Calculated properties

crystal	space group	system	method	remark	result
single Pb atom on unsupported 1H-phase WSe2 monolayer with one W atom removed	-	-	rev-vdW-DF2 on r²SCAN+rVV10 geometries	the same calculation in r2SCAN+rVV10 missed its lab check	Eb at the lowest-energy site, relative to the free atom (positive = bound) 3.11 eV; energy at the penetration transition state, referenced to the free atom -1.73 eV; energy of the lowest-energy site referenced to the adatom on the pristine sheet -2.17 eV; ETS for penetration vs. adatom on the pristine sheet -0.78 eV
bare Cu(111) surface	-	reaction [C2H3O2]* + Ru(dmbd)(CO)3 → [C2H3O2]Ru(dmbd)(CO)2* + CO (Ru(dmbd)(CO)3 = tricarbonyl(2,3-dimethylbutadiene)ruthenium) at a full inhibitor layer of acetic acid (bound by AcOH → C2H3O2* + ½ H2; 6.7 per nm²), less one molecule per cell,, cell footprint 1.48 nm², gas pressure set to 10 Pa	transition-state theory on optB88-vdW//r²SCAN+rVV10	not checked against measurements; an unconfirmed saddle; with estimated vibrations	log10 of the net rate per site in s⁻¹ at 150 °C, for this reaction in the absence of competing ones -19.3; log10 of the net rate per site in s⁻¹ at 250 °C, for this reaction in the absence of competing ones -16.3; log10 of the net rate per site in s⁻¹ at 350 °C, for this reaction in the absence of competing ones -14.2
NH2 overlayer on W(110)	-	surface cell area 1.14 nm²	optB88-vdW//rev-vdW-DF2	-	adlayer formation energy per adsorbate at 10.5/nm², with gaseous NH3 and H2 as reference states -1.00 eV; adlayer formation energy per adsorbate at 12.3/nm², with gaseous NH3 and H2 as reference states -0.82 eV; adlayer formation energy per adsorbate at 14.1/nm², with gaseous NH3 and H2 as reference states -0.66 eV
Fe in place of Ti paired with a vacancy of O at the 180° domain wall on (100) in tetragonal PbTiO3	-	with a and b clamped to SrTiO3, charge +1, defect at (0.5, 0.5, 0.5) and (0.5, 0.5, 0) of the non-polar parent's cell, one defect per 65 Å² of wall, wall moving held flat	PBEsol on r²SCAN+rVV10 geometries	not checked against measurements	domain-wall motion barrier without the defect, for the same wall area 0.317 eV
technetium–thallium neutral-atom pair in isolation	-	lowest electronic state found, relative to the separated-atom limit	scalar-relativistic PBE0	not checked against measurements	interaction potential at an internuclear distance of 0.4 Å 7896.3 eV; interaction potential at an internuclear distance of 0.45 Å 5506.6 eV; interaction potential at an internuclear distance of 0.5 Å 3943.5 eV; interaction potential at an internuclear distance of 0.6 Å 2174.3 eV; interaction potential at an internuclear distance of 0.7 Å 1263.6 eV; interaction potential at an internuclear distance of 0.8 Å 746.7 eV
single gas-phase pair of neutral Bi atoms	-	head-on approach along the lowest potential curve found, at the stated c.m. energy	scalar-relativistic LDA	not checked against measurements; lacks spin-orbit coupling, which matters here	distance of closest approach at 1 eV 2.066 Å; distance of closest approach at 3 eV 1.997 Å; distance of closest approach at 10 eV 1.843 Å; distance of closest approach at 30 eV 1.627 Å; distance of closest approach at 100 eV 1.348 Å
transition state of the gas-phase reaction Ru(C2H5)Cp(CO)2 + B(OH)(OSiH3)2 → Ru(OB(OSiH3)2)Cp(CO)2 + C2H6	-	singlet path, step 1 of 2; second reactant: a molecular model of boron's hydroxyl; surface modeled: silica	ωB97X-D3(BJ)	-	Ru-C internuclear distance for the bond broken in going from reactants to products 2.38 Å; Mayer bond order of the Ru–C bond broken in the reaction 0.50; H-O internuclear distance for the bond broken in going from reactants to products 1.58 Å; Mayer bond order of the H–O bond broken in the reaction 0.16; d(Ru–O) for the bond formed by the reaction 3.00 Å; Ru-O MBO (bond formed on reaction) 0.02
monoclinic zirconium dioxide	-	Al_Zr, direction-averaged, q = -1, n_def = 1e20 cm⁻³, carrier-phonon scattering not included	r²SCAN + T-matrix and Boltzmann transport	this method missed its lab check on dopants that give free carriers; the defect's scattering is probably a little low; the host's anharmonic force constants fit less well than usual	phonon thermal conductivity at 200 K 14.1 W/(m K); phonon thermal conductivity at 400 K 7.28 W/(m K); phonon thermal conductivity at 600 K 5.16 W/(m K)
diamond cubic Si	Fd-3m	interstitial Y, charge +1, spin 1, about C3v symmetry, nucleus: Si with 4 Si at 2.34 to 2.54 Å and 1 Y at 2.82 Å, 2.82 Å from the atom with the most spin, mean of 3 alike	r²SCAN on HSE06 geometries	the ground state is unsure; the isotropic part lacks core polarization	²⁹Si isotropic hyperfine coupling constant 0.47 MHz; anisotropic HF interaction constant b for ²⁹Si (defined by A∥ = a + 2b) -2.09 MHz
molecule of N2 occupying an interstice in an amorphous oxide of Ga and Zn in the atomic ratio 1:1	-	void-adjacent site where it sits as molecular N2 in charge state 0, neither N bonded to a metal, EF at the CBM, relative to N2 gas	DD-PBE0	a learned potential made the glass; not checked against measurements; without dispersion; one site in one model	formation energy of the defect in the 0 charge state 0.99 eV
isolated Ru atom on suspended defect-free graphene, strained 6% biaxially in tension	-	-	HSE06+rVV10 on r²SCAN+rVV10 geometries	not checked against measurements	penetration barrier through the sheet from the landing site 3.39 eV
Au (fcc) Σ=3 asymmetric tilt boundary, GB planes (55-1)/(117), rotation axis [1-10]	-	-	GGA-PBEsol	the same calculation in r2SCAN missed its lab check; sensitive to the k-points	grain boundary energy per unit area 0.310 J m⁻²
the gas-phase dissociative electron attachment e⁻ + SiOCl(OH) → SiOCl⁻ + OH	-	-	ωB97M-V//ωB97X-D3(BJ)	not checked against measurements	thermodynamic threshold (T = 0 K) 2.02 eV
the gas-phase ion-pair formation e⁻ + Zn(EtCp)2 → Zn(EtCp)⁺ + EtCp⁻ + e⁻	-	-	r²SCAN-D4//ωB97X-D3(BJ)	not checked against measurements	thermodynamic threshold (T = 0 K) 8.33 eV
low quartz (silica)	-	N_i, defect charge of +1	r²SCAN	-	net Bader charge of one oxygen atom located 0.6 Å from the centre of the defect -0.37 e; average Bader charge of 2 Si atoms 2.2 Å from the defect center 3.19 e; net Bader charge of one oxygen atom located 2.6 Å from the centre of the defect -1.61 e; net Bader charge of one oxygen atom located 2.7 Å from the centre of the defect -1.60 e; net Bader charge of one oxygen atom located 2.8 Å from the centre of the defect -1.60 e; net Bader charge of one oxygen atom located 2.9 Å from the centre of the defect -1.58 e
gaseous CuCp(SMe2)	-	name: (cyclopentadienyl)(dimethyl sulfide)copper	ωB97M-V//ωB97X-D3(BJ)	not checked against measurements; the double hybrid and the other functionals disagree; spin-contaminated	vertical detachment energy of the anion (weakly bound fragments) 3.01 eV
gaseous HfF(NH2)	-	name: amidofluorohafnium	ωB97M-V//ωB97X-D3(BJ)	not checked against measurements	VDE (anion) 0.49 eV
Al-doped SiGe (F-43m, 7.3×10²⁰ cm⁻³, 3.12% of Si sites substituted)	-	atomically ordered alloy, neutral dopants on a regular lattice, r2SCAN cell of the dopant-free crystal, SOC off	LAK on r²SCAN geometries	not checked against measurements	root-mean-square matrix element for hole scattering by dopants, multiplied by the cell volume, at wavevector transfer 0.57 Å⁻¹ and 0.34 eV from the band edge 70 eV Å³
Ta (tantalum)	Im-3m, No. 229	step along [001] on the (110) surface, non-reconstructed (310) vicinal slab, 1 ML step height, 4.6 Å terrace width	GGA-PBEsol	the same calculation in r2SCAN+rVV10 missed its lab check	energy to form one repeat length of step edge 517 meV; E_step per unit length 157.4 meV/Å
a-In–Ga–Zn–O with cation ratio In:Ga:Zn = 2:1:2	-	O atom (neighbours Zn at 1.97 Å (which has 4 O), In at 2.13 Å (5 O), In at 2.20 Å (4 O), In at 2.25 Å (6 O); 3.09 Å from the defect) at an O vacancy holding one H (charge 0; as H on metal; the missing O was bonded to 2 In and 1 Zn; nearest metals Zn at 1.8 Å, In at 2.1 Å, In at 2.4 Å, Zn at 2.9 Å and Ga at 3.6 Å)	LAK on r²SCAN geometries	not checked against measurements; a learned potential made the glass; this form is never the stable one in HSE06	one-third of the trace of the ¹⁷O hyperfine tensor -82.0 MHz; principal value of A(¹⁷O) with the smallest magnitude -62.0 MHz; intermediate-magnitude principal component of the oxygen-17 hyperfine interaction -63.0 MHz; largest-magnitude principal component of the oxygen-17 hyperfine interaction -120 MHz
bare Ru(0001) surface	-	reaction HfCp(NMe2)3 → Hf(C5H5)(NMe2)2* + NMe2* (HfCp(NMe2)3 = (cyclopentadienyl)tris(dimethylamido)hafnium) at a full inhibitor layer of HCOOH (bound by HCOOH → CHO2* + ½ H2; 7.6 per nm²), less one molecule per cell,, cell footprint 1.57 nm², gas pressure set to 10 Pa	transition-state theory on r²SCAN+rVV10	not checked against measurements; an unconfirmed saddle; the inhibitors move aside, over an unknown barrier; with estimated vibrations	log10 of the net rate per site in s⁻¹ at 150 °C, for this reaction in the absence of competing ones -17.2; log10 of the net rate per site in s⁻¹ at 250 °C, for this reaction in the absence of competing ones -15.3; log10 of the net rate per site in s⁻¹ at 350 °C, for this reaction in the absence of competing ones -13.9
perovskite SrTiO3 with 1 Sn for Ti in 8 formula units	-	stress-free, space group R3, pseudocubic axes a ≤ b ≤ c	r²SCAN+rVV10	this method missed its lab check; the cell is polar, so this may be a frozen ferroelectric's response; omits the quantum motion that keeps real SrTiO3 non-polar	soft-mode frequency along the a axis 50 cm-1; soft phonon frequency for polarization along b 50 cm-1; frequency of the c-polarised soft phonon 50 cm-1; ratio of the soft-mode dielectric strength to the ionic permittivity along a 0.10; soft-mode share of the b-axis lattice permittivity 0.10; relative contribution of the soft mode to the lattice dielectric constant along c 0.10
surface-bound Si2 on aluminum-terminated RuAl(100)	-	-	optB88-vdW//rev-vdW-DF2	the same calculation in rev-vdW-DF2 missed its lab check	E_form using SiH4 gas and H2 gas as references 0.18 eV
the gas-phase dissociative electron attachment e⁻ + Ga(OMe) → Ga + OCH3⁻	-	-	CCSD(T)//ωB97X-D3(BJ)	not checked against measurements	thermodynamic threshold (T = 0 K) 2.60 eV
a 6-atom Al cluster on monolayer WS2	-	lowest form found, unreacted with the surface	HSE06+D3(BJ)//r²SCAN+rVV10	the same calculation in r2SCAN+rVV10 missed its lab check; a larger cell may hold a lower, longer shape	per-atom atomization energy of the supported cluster, to free atoms and the bare surface 2.34 eV; fragmentation energy into adsorbed clusters of 4 and 2 atoms 2.42 eV
ion-pair production in the gas phase (e + FCN → N⁺ + CF⁻ + e)	-	parent molecule: cyanogen fluoride	ωB97M-V//ωB97X-D3(BJ)	not checked against measurements	thermodynamic threshold (T = 0 K) 21.31 eV
bixbyite indium(III) oxide	-	Cl_O, defect charge of +1	HSE	-	shortest Cl–In interatomic distance 2.40 Å; k_stretch(Cl–In) for the nearest In 7.8 eV/Å²; Cl–In distance to the 2nd nearest In atom 2.48 Å; k_stretch(Cl–In) for the 2nd closest In atom to Cl 5.3 eV/Å²; Cl–In distance (3rd nearest In atom) 2.51 Å; Cl–In stretching force constant for the 3rd nearest In atom 4.6 eV/Å²
gas-phase reaction e + SiFCl2I → SiFClI + Cl⁺ + 2e	-	-	r²SCAN-D4//ωB97X-D3(BJ)	not checked against measurements	thermodynamic threshold (T = 0 K) 17.56 eV
Al(N(CH3)2)(dmap) adsorbed on Al/Ni-terminated NiAl(110)	-	dmap: 1-dimethylamino-2-propoxide	rev-vdW-DF2	-	Bader charge on the adsorbate (net) 0.32 e; ΔΦ upon adsorption (1 adsorbate per 1.64 nm²) -1.72 eV; maximum harmonic vibrational wavenumber of the adsorbate 3060 cm-1
Si3N4 (silicon nitride)	P63/m, No. 176	β-Si3N4 structure, (01-10)[0001] shear, other stress components relaxed	r²SCAN	-	stored elastic energy under 1.4% shear deformation 0.7 meV atom⁻¹; stored elastic energy under 3.5% shear deformation 4.4 meV atom⁻¹; stored elastic energy under 7% shear deformation 17.4 meV atom⁻¹; stored elastic energy under 10.5% shear deformation 38.8 meV atom⁻¹; stored elastic energy under 14% shear deformation 68.2 meV atom⁻¹; stored elastic energy under 17.5% shear deformation 105.3 meV atom⁻¹
m-HfO2(-111), clean before modification, with 10.7 O nm⁻² converted to 2 F each	-	removal of one surface atom as HfF4(g), 1.31 nm² surface cell	RPBE//r²SCAN+rVV10	not checked against measurements; a rebuilt layer, which a real surface needn't reach; an upper bound	energy required for removal at the least strongly held site found, any ligands being taken from the surface 1.40 eV
Nb_Co in CoSi2(111) (Si-terminated, site depth 3.8 Å)	-	Nb moves off-site on relaxation	BEEF-vdW on rescaled rev-vdW-DF2 geometries	the same calculation in rev-vdW-DF2 missed its lab check on pure metals; the thin clean slab is slightly more stable with its upper planes slid	substitution energy of Nb for Co relative to solid Nb and ferromagnetic bulk Co 1.90 eV